Simulation summary

| Formula | Theory | Remark | D(0 K) [eV] |
|---|---|---|---|
| the gas-phase dissociation SnH2(CF3)⁺ → SnH(CF3)⁺ + H | ωB97M-V//ωB97X-D3(BJ) | not checked against measurements | 2.88 |
| fragmentation pathway [IrO3]⁺ → IrO2 + [O]⁺ (gas phase) | ωB97M-V//ωB97X-D3(BJ) | not checked against measurements; the double hybrid and the other functionals disagree; unsure, as CCSD(T) disagrees | 7.21 |